Computed values

When the point defect Sb_Se (site 2 of 4) in CrMo2S2Se4 [P3m1, trigonal] (1 of 16 replaced) is calculated with r2SCAN+rVV10 (remark: doubtful), the ΔE_sub is 1.19 eV.

We ran PET-MAD-S 1.6 (machine-learned potential) on the point defect Sn_P in AlGa3P4 [I-42m, tetragonal] (1 of 16 replaced) and found that its ΔE_sub is 2.70 eV.

We ran r2SCAN on the point defect Al_Zn in KSbZn [P-6m2, hexagonal] (1 of 8 replaced) and found that its ΔE_sub is 0.87 eV.

We ran r2SCAN on the point defect Cu_Zn (site 1 of 2) in Cd2O5Zn3 [Imm2, orthorhombic] (1 of 9 replaced) and found that its ΔE_sub is 2.50 eV.

When the point defect As_Si in C2Nb4PSi [P-6m2, hexagonal] (1 of 4 replaced) is calculated with r2SCAN, the ΔE_sub is -0.59 eV.

When Hg substituting for In in CoNi2InSb [P-6m2] (1 in 6) is calculated with HSE06 (remark: doubtful: it includes the strain energy of another functional's geometry), the ΔE_sub is -1.20 eV.

When the point defect Ir_Ru in AlRu2Si [P4/mmm, tetragonal] (1 of 16 replaced) is calculated with LDA (remark: doubtful: it includes the strain energy of another functional's geometry), the ΔE_sub is -0.55 eV.

We ran SevenNet-l3i5 (machine-learned potential) on the point defect Lu_Mg in hexagonal B2Mg (1 of 24 replaced) and found that its ΔE_sub is -1.76 eV.

We ran r2SCAN on the point defect Ni_Mn (next to 2 Ir and 10 Mn) in IrMn5 [P-62m, hexagonal] (1 of 30 replaced) (remark: doubtful: the reference from which the result counts may be unsound) and found that its ΔE_sub is -0.35 eV.

When the point defect Sc_Cu (site 1 of 2) in AsCu3Se4 [I-42m, tetragonal] (1 of 12 replaced) is calculated with MACE-MPA-0 (machine-learned potential), the ΔE_sub is -2.62 eV.

When the point defect Zn_In (site 1 of 2) in In3Pd12Sn [P4/mmm, tetragonal] (1 of 6 replaced) is calculated with r2SCAN, the ΔE_sub is 0.75 eV.

When the point defect Hf_Sc in MnPd9Sc2 [P4/mmm, tetragonal] (1 of 4 replaced) is calculated with PBEsol, the ΔE_sub is -0.26 eV.